Task: estimate the r²SCAN+D3(BJ) result for Y2Sc4Sn3O2 (No. 139).
Answer: density of electronic states g(E) within roughly 0.4 eV on either side of the Fermi level 0.504 states/eV per atom

Task: estimate the HSE06 result for a lead atom occupying a gallium lattice site (site 2 of 2) in CaGa4O7 (No. 15) (1 in 8).
Answer: theoretical largest gap near EF 1.449 eV, theoretical highest occupied to lowest unoccupied eigenvalue gap 0.984 eV, total magnetic moment per cell 1 μ_B and largest local magnetic moment (spin contribution) 0.206 μ_B